DFT results

r²SCAN run on amorphous InGaZnO4 of low density (5.24 g/cm³), O atom (of a hydroxyl; neighbours In at 2.17 Å (which has 6 O), In at 2.17 Å (6 O); H at 0.973 Å; 0.97 Å from the defect) at interstitial H (charge +1; as a hydroxyl; nearest metals In at 2.4 Å, In at 2.6 Å, Ga at 2.9 Å, Ga at 3.0 Å and Zn at 3.2 Å) (remark: not checked against measurements; a learned potential made the glass; without the cell's charged background, about 0.2 eV higher per unit of positive charge; with the core hole its sign may differ) finished: initial-state O 1s core-level binding energy shift relative to the O average in the defect-free film = 0.88 eV, initial-state O 1s core-level binding energy shift relative to the same atom in the defect-free structure = 1.29 eV